## Sr7PbO8 (space group Fm-3m)
evGW0@PBEsol results
calculated E<sub>g</sub>: 4.27 eV

## (110) La<sub>2</sub>AsSb surface (space group P4/mmm, tetragonal), slab thickness = 12.6 Å
r2SCAN results
remark: doubtful: the gap is so narrow that the bands may be crossed or inverted
calculated E<sub>g</sub>: 0.04 eV

## Sr<sub>2</sub>Ga<sub>3</sub> (space group Cmcm, orthorhombic)
HSE06 results
calculated E<sub>g</sub>: 0.00 eV

## Pd2Cd3In3 (space group Amm2)
r2SCAN results
calculated E<sub>g</sub>: 0.00 eV

## Sn<sub>2</sub>SeTe (space group Pmm2, orthorhombic)
r2SCAN+rVV10+SOC results
calculated E<sub>g</sub>: 0.00 eV

## (100) CsAuH<sub>3</sub> surface (space group I4/mmm, tetragonal), slab thickness = 12.5 Å
HSE06 results
calculated E<sub>g</sub>: 4.06 eV

## HfCo<sub>4</sub>Ga<sub>3</sub> (space group P4/mmm, tetragonal)
PBEsol results
calculated E<sub>g</sub>: 0.00 eV

## (010) Ba<sub>2</sub>CaF<sub>6</sub> surface (space group Immm, orthorhombic), slab thickness = 5.9 Å
r2SCAN results
calculated E<sub>g</sub>: 6.34 eV

## Ca3Y3AsP2S3 (space group Cm)
HSE06 results
calculated E<sub>g</sub>: 1.16 eV

## Ba<sub>4</sub>PtP, (001) surface slab, roughly 10 angstroms thick, using the ordered phase's crystallographic axes, outermost platinum atoms replaced by gold
optB88-vdW results
calculated E<sub>g</sub>: 0.00 eV

## Zn2Hg2SeTe3 (space group Cm)
r2SCAN results
calculated E<sub>g</sub>: 0.00 eV

## (110) Hf<sub>3</sub>Ru<sub>2</sub>Ni surface (space group P4/mmm, tetragonal), slab thickness = 11.3 Å
HSE06 results
calculated E<sub>g</sub>: 0.00 eV